Simulation summary

Formula; Space group; Method; Remark; Maximum zone-center phonon frequency (no LO-TO splitting) [cm⁻¹]
AgAu₂Zn; P4/mmm, #123; PBEsol; without LO-TO splitting; 177
CaSn2Bi2; Cmcm; PET-MAD-S 1.6 (machine-learned potential); "doubtful: it relaxed to a cell whose proportions differ from the given one's by over 8%; without LO-TO splitting"; 176
MoRh₄; I4/m, #87; SevenNet-l3i5 (machine-learned potential); without LO-TO splitting; 188
Fe₂LaSi; R3m, #160; PBEsol; without LO-TO splitting; 373
Co₆Pd; R3̄m, #166; MEAM (force field); without LO-TO splitting; 314
C₄TaW₂Zr; P2₁/m, #11; PBEsol; without LO-TO splitting; 728
Cu₂Si; P6̄2m, #189; PET-MAD-S 1.6 (machine-learned potential); without LO-TO splitting; 335
AlC₂V₄Zn; P6̄m2, #187; PET-OMat-S (machine-learned potential); without LO-TO splitting; 684
Al₂Au₂Cu₃; C2/m, #12; PBEsol; without LO-TO splitting; 334
Cs2NaScH6; Fm-3m; PET-MAD-S 1.6 (machine-learned potential); without LO-TO splitting; 1319
La4YSe5; I4/m; SevenNet-l3i5 (machine-learned potential); without LO-TO splitting; 178
CrN₄Ti₂Zr; R3m, #160; SevenNet-0 (machine-learned potential); without LO-TO splitting; 598